Calculated properties

| crystal | space group | system | method | remark | result |
|---|---|---|---|---|---|
| HfZrMo4N6 | No. 156 | - | r2SCAN | - | mean density of states in a window of roughly ±0.4 eV centred on EF 0.376 states/eV per atom |
| chromium ditelluride (CrTe2) | No. 205 | opposite spins on successive (001) layers | revPBE | - | mean density of states in a window of roughly ±0.4 eV centred on EF 0.609 states/eV per atom; maximum local spin moment 2.700 μ_B |
| SrCu3Ru4O12 | Im-3 | - | LAK | - | mean density of states in a window of roughly ±0.4 eV centred on EF 0.470 states/eV per atom; electron spin polarization in an energy window around EF -11.25 %; maximum local spin moment 1.339 μ_B |
| WVSn2S8 | No. 12 | +1.5% [010] uniaxial strain, lateral dimensions fixed | PBEsol | - | mean density of states in a window of roughly ±0.4 eV centred on EF 0.469 states/eV per atom; ΔE vs. the undeformed cell 0.508 meV/atom; uniaxial tensile stress (negative in compression) 0.594 GPa |
| La2V2O9 | No. 12 | constrained to the La2Ta2O9 lattice | r2SCAN+rVV10 | - | mean density of states in a window of roughly ±0.4 eV centred on EF 0.106 states/eV per atom |
| LaY3Al8 | No. 12 | - | PBE | - | mean density of states in a window of roughly ±0.4 eV centred on EF 0.514 states/eV per atom; relative energy E_rel (reference: P-4m2 ordering) -4.450 meV/atom |
| Co4NiSi10 | No. 139 | - | PBE | - | mean density of states in a window of roughly ±0.4 eV centred on EF 0.278 states/eV per atom |
| La2Ru3Pt3B4 | No. 191 | - | optB88-vdW | - | mean density of states in a window of roughly ±0.4 eV centred on EF 0.484 states/eV per atom |
| NbW3Se8 | No. 25 | - | GFN1-xTB (tight binding) | - | mean density of states in a window of roughly ±0.4 eV centred on EF 0.357 states/eV per atom |
| FeGeSi | No. 69 | +3% biaxial (001) strain at constant perpendicular cell length | PBEsol | - | mean density of states in a window of roughly ±0.4 eV centred on EF 0.495 states/eV per atom; maximum local spin moment 1.211 μ_B; ΔE vs. the undeformed cell 27.87 meV/atom; average in-plane stress (σxx + σyy)/2 (tensile > 0) 10.81 GPa |
| HfWO4 | Pc | - | WC | - | mean density of states in a window of roughly ±0.4 eV centred on EF 0.338 states/eV per atom |
| TaW3S6Te2 | No. 156 | uniaxial [1-100] strain of +1.5% | r2SCAN | doubtful | mean density of states in a window of roughly ±0.4 eV centred on EF 0.232 states/eV per atom |
| AlBAs2 | No. 187 | - | LDA | - | mean density of states in a window of roughly ±0.4 eV centred on EF 0.353 states/eV per atom |
| Ta2WSi3C6 | P3m1 | - | AM05 | - | mean density of states in a window of roughly ±0.4 eV centred on EF 0.352 states/eV per atom |
| OsAl2 | No. 71 | - | PBEsol | - | mean density of states in a window of roughly ±0.4 eV centred on EF 0.672 states/eV per atom; maximum local spin moment 0.000 μ_B |
| Ti2Te3 | No. 163 | uniaxial [0001] strain of +1.6% | LDA | - | mean density of states in a window of roughly ±0.4 eV centred on EF 0.859 states/eV per atom |
| AlB5P6 | No. 38 | under an applied pressure of 0.5 GPa | r2SCAN+rVV10 | - | mean density of states in a window of roughly ±0.4 eV centred on EF 0.040 states/eV per atom |
| Fe2In | Cmmm | - | PBEsol | not the ground state | mean density of states in a window of roughly ±0.4 eV centred on EF 0.886 states/eV per atom; maximum local spin moment 2.226 μ_B |
| CFTSe (Cu2FeSnSe4) | No. 42 | - | PBEsol | - | mean density of states in a window of roughly ±0.4 eV centred on EF 0.421 states/eV per atom; maximum local spin moment 3.052 μ_B |
| WMo2N3 | No. 12 | uniaxial [001] strain of -2.4% | PBEsol | - | mean density of states in a window of roughly ±0.4 eV centred on EF 0.436 states/eV per atom; ΔE vs. the undeformed cell 12.47 meV/atom; uniaxial tensile stress (negative in compression) -17.04 GPa |
| Hf2TaCN2 | No. 6 | - | PBE | - | mean density of states in a window of roughly ±0.4 eV centred on EF 0.278 states/eV per atom |
| ordered Si1.5Ge0.5C | No. 8 | +1.5% biaxial strain parallel to (001) | PBEsol | - | mean density of states in a window of roughly ±0.4 eV centred on EF 0.141 states/eV per atom; ΔE vs. the undeformed cell 3.440 meV/atom; average in-plane stress (σxx + σyy)/2 (tensile > 0) 3.204 GPa |
| BaFe2P2I2 | No. 71 | spin polarization neglected | r2SCAN | - | mean density of states in a window of roughly ±0.4 eV centred on EF 0.659 states/eV per atom |
| ordered Sb2Se0.5S0.5 | No. 164 | - | PBE+D3(BJ) | doubtful | mean density of states in a window of roughly ±0.4 eV centred on EF 0.443 states/eV per atom |